compound  case  functional  remark  result
ZnEt2 on the adsorbate-free Cu(110) surface  coverage 0.93 per nm², intact  r2SCAN+rVV10  this method missed its lab check  binding energy to the surface (negative if bound) -2.02 eV
zinc-blende ZnTe  gadolinium substitutional on zinc (Gd_Zn), with the pure elements as reservoirs  rev-vdW-DF2 with HSE06 band edges  the guest's 4f shell is frozen; not checked against measurements  formation energy with the Fermi level at midgap -0.49 eV; energetically most favorable charge state, Fermi level halfway between VBM and CBM 1 e